DFT results

At the PBE level, MnCoPtNi in Pmmm (+1.5% biaxial strain in the (001) plane) shows a total magnetic moment per atom of 1.1 μB/atom.